DFT results

| Compound | Case | Method | Remark | Result |
|---|---|---|---|---|
| BF<sub>3</sub> adsorbed on the clean Co(0001) surface | 1.19 intact molecules per nm² | r2SCAN+rVV10 | - | adsorbate net charge from Bader analysis -0.09 e; work function change upon adsorption -0.10 eV; absolute value of the Hirshfeld magnetic moment on the adsorbate 0.05 Bohr magnetons |
| Mo(HBr)(NH)Br3 adsorbed on Mo/N-terminated β-Mo2N(001) | - | rev-vdW-DF2 | - | q<sub>ads</sub> (Bader) -1.16 e; work function change upon adsorption at one adsorbate per 1.08 nm² -0.44 eV; highest adsorbate normal-mode frequency (harmonic approximation) 3352 cm^-1 |
| Co(CH3C(O)CHC(CH2)O) adsorbed on Co/Si-terminated CoSi(100) | - | rev-vdW-DF2 | - | q<sub>ads</sub> (Bader) -0.98 e; work function change upon adsorption at one adsorbate per 1.17 nm² -0.37 eV; highest adsorbate normal-mode frequency (harmonic approximation) 3063 cm^-1 |
| CHNC(CH<sub>3</sub>)NC* on Ru(0001) | - | rev-vdW-DF2 | - | q<sub>ads</sub> (Bader) -0.89 e; work function change upon adsorption at one adsorbate per 1.02 nm² -0.63 eV; highest adsorbate normal-mode frequency (harmonic approximation) 3065 cm^-1 |
| TiCl4 adsorbed on bare anatase TiO2(001) | coverage 0.78 per nm², intact | r2SCAN+rVV10 | partly dissociated, with a bond stretched by over 18%; the real surface's reconstruction is left out; at best metastable, as a reacted form is lower in r2SCAN+rVV10; a bond of the surface opens | adsorbate net charge from Bader analysis -0.13 e; adsorption-induced vacuum level shift 1.23 eV |
| SiI<sub>3</sub> adsorbed on the Si-terminated CoSi<sub>2</sub>(111) surface | - | rev-vdW-DF2 | some starts fell apart, so it may be short-lived | q<sub>ads</sub> (Bader) -0.08 e; work function change upon adsorption at one adsorbate per 1.12 nm² -0.19 eV; highest adsorbate normal-mode frequency (harmonic approximation) 344 cm^-1 |
| EtNH2 adsorbed on bare Si(100), with buckled dimers (p(2×2)) | 0.85 intact molecules per nm² | r2SCAN+rVV10 | - | adsorbate net charge from Bader analysis -0.01 e; adsorption-induced vacuum level shift -1.01 eV |
| CH<sub>4</sub> on the Al/Ni-terminated (110) surface of NiAl at an initial CH<sub>3</sub> coverage of 5.3 nm⁻² | simulation cell of 0.94 nm² in the surface plane | rev-vdW-DF2 | - | q<sub>ads</sub> (Bader) -0.02 e; adsorption-induced work function change -0.02 eV; highest adsorbate normal-mode frequency (harmonic approximation) 3053 cm^-1 |
| C<sub>2</sub>H<sub>5</sub> adsorbed on IrAl(110) exposing both Al and Ir atoms | - | rev-vdW-DF2 | - | q<sub>ads</sub> (Bader) -0.17 e; work function change upon adsorption at one adsorbate per 1.02 nm² -0.23 eV; highest adsorbate normal-mode frequency (harmonic approximation) 2984 cm^-1 |
| TaCl<sub>5</sub> adsorbed on OH-terminated amorphous Al<sub>2</sub>O<sub>3</sub> (7.2 OH nm⁻²) | 0.90 intact molecules per nm² | r2SCAN+rVV10 | one small patch, and a learned potential made the glass; the surface is metastable, as it has a lower form; a bond of the surface opens | adsorbate net charge from Bader analysis -0.38 e; adsorption-induced vacuum level shift 1.50 eV |
| ZnEt2 adsorbed on bare monoclinic HfO2(001) | 0.95 intact molecules per nm² | r2SCAN+rVV10 | the surface is metastable, as it has a lower form | adsorbate net charge from Bader analysis 0.06 e; adsorption-induced vacuum level shift -0.74 eV |
| BH adsorbed on Rh(111) | - | rev-vdW-DF2 | - | q<sub>ads</sub> (Bader) 0.23 e; work function change upon adsorption at one adsorbate per 1.01 nm² 0.04 eV; highest adsorbate normal-mode frequency (harmonic approximation) 2502 cm^-1 |
| SiMe4 adsorbed on β-Si3N4(0001) with 6.0 F and 6.0 NH per nm² | 0.67 intact molecules per nm² | r2SCAN+rVV10 | - | adsorbate net charge from Bader analysis 0.03 e; adsorption-induced vacuum level shift -0.07 eV |
| adsorbed Mo(c-CCHCHCHCHCH)(C<sub>6</sub>H<sub>6</sub>) on Mo(110) | - | rev-vdW-DF2 | - | q<sub>ads</sub> (Bader) -1.97 e; work function change upon adsorption at one adsorbate per 1.75 nm² -0.79 eV; highest adsorbate normal-mode frequency (harmonic approximation) 3064 cm^-1 |
| 1,3-dimethylimidazol-2-ylidene adsorbed on amorphous SiO2 with 4.1 Si-CH3 per nm² | 0.69 intact molecules per nm² | r2SCAN+rVV10 | one small patch, and a learned potential made the glass | adsorbate net charge from Bader analysis 0.08 e; adsorption-induced vacuum level shift -0.72 eV |
| Al(N(CH3)2)Cl adsorbed on Al/Co-terminated CoAl(110) | - | rev-vdW-DF2 | - | q<sub>ads</sub> (Bader) 0.19 e; work function change upon adsorption at one adsorbate per 0.91 nm² -0.09 eV; highest adsorbate normal-mode frequency (harmonic approximation) 2978 cm^-1 |
| RuO<sub>4</sub> on hydroxylated bixbyite Y<sub>2</sub>O<sub>3</sub>(111) with 3.1 bridging OH per nm² | 0.52 intact molecules per nm² | r2SCAN+rVV10 | the gap nearly closes, so it's sensitive to the cell and method | adsorbate net charge from Bader analysis -0.48 e; adsorption-induced vacuum level shift 0.57 eV |
| ZrCl<sub>4</sub> adsorbed on TiN(111) with O occupying all sites of the next N layer | 1.08 intact molecules per nm² | r2SCAN+rVV10 | an idealized termination; at best metastable, as a reacted form is lower in r2SCAN+rVV10 | adsorbate net charge from Bader analysis 0.02 e; work function change upon adsorption 0.10 eV |
| benzene adsorbed on Ir(111), with a quarter layer of O in fcc hollows (2×2) | coverage 0.98 per nm², intact | r2SCAN+rVV10 | a bond of the surface opens | adsorbate net charge from Bader analysis 0.55 e; work function change upon adsorption -1.04 eV |
| dmap adsorbed on Si-terminated NiSi2(111) | dmap: 1-dimethylamino-2-propoxide | rev-vdW-DF2 | - | q<sub>ads</sub> (Bader) -0.79 e; work function change upon adsorption at one adsorbate per 1.15 nm² -1.16 eV; highest adsorbate normal-mode frequency (harmonic approximation) 3042 cm^-1 |
| SiH<sub>2</sub>Cl adsorbed on NiSi(111) exposing both Ni and Si atoms | - | rev-vdW-DF2 | - | q<sub>ads</sub> (Bader) -0.06 e; work function change upon adsorption at one adsorbate per 1.16 nm² 0.08 eV; highest adsorbate normal-mode frequency (harmonic approximation) 2158 cm^-1 |
| HBr on an isolated h-BN monolayer (no support) | 0.74 intact molecules per nm² | r2SCAN+rVV10 | - | adsorbate net charge from Bader analysis -0.04 e; adsorption-induced vacuum level shift 0.36 eV |
| CH<sub>3</sub>C(CH)(CH<sub>3</sub>)NH<sub>2</sub>* on Cu(111) | - | rev-vdW-DF2 | - | q<sub>ads</sub> (Bader) -0.35 e; work function change upon adsorption at one adsorbate per 0.9 nm² -1.14 eV; highest adsorbate normal-mode frequency (harmonic approximation) 3405 cm^-1 |
| CH<sub>2</sub>C* on Pt(111) | - | rev-vdW-DF2 | - | q<sub>ads</sub> (Bader) -0.12 e; work function change upon adsorption at one adsorbate per 1.29 nm² -0.38 eV; highest adsorbate normal-mode frequency (harmonic approximation) 3097 cm^-1 |
| Sc(cyclo[C(CH2)CHCHCHCH])(MeCp)2 adsorbed on Al/Sc-terminated Al3Sc(111) | - | rev-vdW-DF2 | a bond is so stretched that an adsorbate may be little more than its pieces | q<sub>ads</sub> (Bader) -1.22 e; work function change upon adsorption at one adsorbate per 2.03 nm² -0.74 eV; highest adsorbate normal-mode frequency (harmonic approximation) 3150 cm^-1 |
| SiHF on δ-Ni<sub>2</sub>Si(100), Ni-terminated, in the b < a < c axis setting | - | rev-vdW-DF2 | - | q<sub>ads</sub> (Bader) 0.20 e; work function change upon adsorption at one adsorbate per 1.05 nm² 0.25 eV; highest adsorbate normal-mode frequency (harmonic approximation) 1515 cm^-1 |
| SiMe2(NMe2)2 adsorbed on bare Cu2O(111) | coverage 0.81 per nm², intact | r2SCAN+rVV10 | the surface is metastable, as it has a lower form | adsorbate net charge from Bader analysis 0.12 e; adsorption-induced vacuum level shift -1.38 eV |
| Ta(CH<sub>2</sub>)(CH<sub>3</sub>)<sub>2</sub>Cl<sub>2</sub> adsorbate on an ε-TaN(10-11) slab with N termination | - | rev-vdW-DF2 | - | q<sub>ads</sub> (Bader) -0.86 e; work function change upon adsorption at one adsorbate per 1.12 nm² -0.14 eV; highest adsorbate normal-mode frequency (harmonic approximation) 2996 cm^-1 |
| Rh(PF<sub>3</sub>) adsorbed on RhAl(110) exposing both Al and Rh atoms | - | rev-vdW-DF2 | - | q<sub>ads</sub> (Bader) -0.96 e; work function change upon adsorption at one adsorbate per 1.01 nm² 0.25 eV; highest adsorbate normal-mode frequency (harmonic approximation) 797 cm^-1 |
| CH<sub>2</sub>NH<sub>2</sub> adsorbate on a Mo/Si-terminated (110) slab of tetragonal MoSi<sub>2</sub> | - | rev-vdW-DF2 | - | q<sub>ads</sub> (Bader) -0.56 e; work function change upon adsorption at one adsorbate per 1.25 nm² -0.58 eV; highest adsorbate normal-mode frequency (harmonic approximation) 3431 cm^-1 |
| SiCl<sub>4</sub>/Ge(100)-(2×1) with SH and H on opposite ends of each dimer and every SH on the same side of the row | 0.78 intact molecules per nm² | r2SCAN+rVV10 | - | adsorbate net charge from Bader analysis -0.01 e; adsorption-induced vacuum level shift -0.06 eV |
| PO adsorbed on Si-terminated TiSi<sub>2</sub>(111) (Strukturbericht C54) | - | rev-vdW-DF2 | - | q<sub>ads</sub> (Bader) -1.43 e; work function change upon adsorption at one adsorbate per 1.36 nm² 0.01 eV; highest adsorbate normal-mode frequency (harmonic approximation) 535 cm^-1 |